{"formula": "low-density a-InGaZnO4 model with ρ = 5.53 g·cm⁻³", "case": "In atom (bonded to 6 O at 2.04 to 2.61 Å), defect-free, quenched sample 7", "xc": "DFT-r2SCAN", "remark": "such values missed their lab check, which had only other elements; a learned potential made the glass", "quadrupole coupling C_Q of ¹¹⁵In [MHz]": 183, "field-gradient asymmetry η": 0.82}